Sc4Si3 (space group I-43m) by r²SCAN -> formation energy from the elements -0.6 eV per atom
TlPr2MnTe5 (space group P2/c) by r²SCAN (remark: 4f moments left out) -> largest local moment 4.25 μ_B, magnetisation μ0M 0.00 T, abs(P(EF)) 0.00 %, magnetic energy difference ΔE = E_other − EFM (lowest-energy other order) -159 meV per magnetic atom
Ti21W28C34 (space group R3) by r²SCAN -> volume 11 Å^3/atom
AgHgBr3 (space group Pmn21) by r²SCAN+rVV10 -> calculated energy band gap 1.2 eV